First-principles data

Compound, System, Functional, Remark, Direction-averaged lattice contribution to the thermal conductivity at room temperature [W/mK], Lattice contribution to the thermal conductivity normal to the c axis at room temperature [W/mK], c-axis phonon thermal conductivity κph at room temperature [W/mK], Orientation-averaged phonon thermal conductivity at room temperature for isotopically pure material [W/mK]
2H-ScCuO₂, sheared by +1.12% between the [0001] and [112̄0] axes, PBEsol, "doubtful: differences from other cells or methods may come from unequal k-meshes, smearings or other settings", 17.67, 15.58, 21.85, 18.02